Computed values

compound	symmetry	method	long-wavelength index of refraction	ε_inf	real part of the complex refractive index at 589 nm	long-wavelength birefringence	birefringence Δn at 589 nm	direct absorption onset at α = 1 μm⁻¹ [eV]	measured
hexagonal PbTe	P6₃/mmc, no. 194	r²SCAN+rVV10 shifted to the HSE06 gap	4.22	17.8	7.05	0.502	2.115	1.40	PbTe (cubic, Fm-3m): electronic permittivity = 33; PbTe (rock salt, Fm-3m): refractive index = 5.7 (300 K)